Computed values

Crystal; Case; Method; Electron affinity [eV]
orthorhombic PbF2(001) slab; d_slab = 11.7 Å; HSE06@PBE; 1.96